Crystal & System & Method & Remark & Gibbs free energy of reaction at 25 °C [kJ mol⁻¹] \\
\hline
formation of H₂O and GeH₂F(SiH₃) from HF and GeH₂(OH)(SiH₃) in aqueous solution & non-ionized species at 1 mol·L⁻¹ in pure water, solvent not modeled explicitly & r²SCAN-D4/SMD//B3LYP-D4 & checked against only a few measurements; the continuum hydrates HF too weakly & -32.0 \\